Computed values

the aqueous oxidation of the Si-Ge bond of Si(GeH3)(OH)2-GeH3 (a cluster model of SiGe) by H2O2, 1 further explicit water, etchant at 1 mol/L, multistep oxidation / r²SCAN-D4/SMD//B3LYP-D4 (remark: this method missed its lab check) / Gibbs free energy of association of the separated reactants into the reactant complex at 25 °C 18.4 kJ mol⁻¹ / Gibbs free energy of the first transition state (Si-O bond formation and 2 H transfers) relative to the separated reactants at 25 °C 83.2 kJ mol⁻¹ / relative Gibbs energy of the intermediate adduct (25 °C, separated reactants taken as zero) 53.9 kJ mol⁻¹ / Gibbs free energy of TS2 (Ge–O bond formation, Si–Ge and O–O bond cleavage, H transfer) relative to the separated reactants at 25 °C 43.5 kJ mol⁻¹ / ΔG of the product complex vs. separated reactants (25 °C) -453.1 kJ mol⁻¹
reaction of aqueous HF with the B(NH2)(OH)–NHB(NH2)2 cluster (BN model) breaking the B–N bond, 3 further explicit waters, etchant at 1 mol/L, associative path / PBE0-D3(BJ)/SMD//B3LYP-D4 (remark: this method missed its lab check) / Gibbs free energy of association of the separated reactants into the reactant complex at 25 °C 6.0 kJ mol⁻¹ / Gibbs free energy change at 25 °C from the separated reactants to transition state 1 (B-F bond-forming step) 37.1 kJ mol⁻¹ / ΔG of the first intermediate (adduct) vs. separated reactants at 25 °C -15.9 kJ mol⁻¹ / Gibbs free energy of the second intermediate (adduct) relative to the separated reactants at 25 °C 7.0 kJ mol⁻¹ / Gibbs free energy of the third intermediate (adduct) relative to the separated reactants at 25 °C 1.7 kJ mol⁻¹ / free energy of the B–N bond-breaking transition state TS4 relative to the isolated reactants at 25 °C 23.5 kJ mol⁻¹